First-principles data

PaNpO4 [R-3m]; DFT (r2SCAN); electron mass m* in the basal (ab) plane: 2.6 m_0; c-axis electron effective mass: 7.2 m_0
Rb3Mg2CdCl9 [P-3m1]; r2SCAN + SOC; valence-band spin splitting Δv: 0.00 meV; VB spin-splitting coefficient α: 0.00 eV Å; CB spin splitting: 0.00 meV; spin-splitting coefficient α for conduction electrons: 0.00 eV Å
TaNb2Ru [P4/mmm]; DFT (r2SCAN); real part of the dielectric function at 633 nm: -2.8; imaginary dielectric function ε2(633 nm): 26
CaIr3Ge7 [R-3c]; DFT (r2SCAN); average interband ε₂ between 800 and 2500 nm: 18